Computed values

Calculations on TlAlS2 in C2/c with DFT-r2SCAN yield a computed band gap E_g of 1.87 eV.

With HSE (25% exact exchange in Si, 33% in Ge) defect energies with mass action, we obtain for Ga-doped Ge (10^20.64 cm⁻³) grown at 900 °C a log10 p (cm^-3) of 20.64 and a base-10 logarithm of the equilibrium solubility in cm⁻³ of 20.72.

Calculations on the (001) surface plane of Hf2PdAg2 intermetallic in I4/mmm, No. 139 with PET-MAD, on a structure that it relaxed and DFT didn't yield a hydrogen adatom adsorption energy E_ad predicted by an ML potential on its own relaxed structure of -0.16 eV, a MLIP adsorption energy of CO (MLIP-relaxed structure) of -0.93 eV and a MLP-predicted E_ad of H minus that of CO on the MLP-relaxed structure of 0.77 eV.

Calculations on lithium metathiogermanate in Cmc2_1, No. 36 with r2SCAN+rVV10 yield a formation energy from the elements of -1.03 eV atom⁻¹.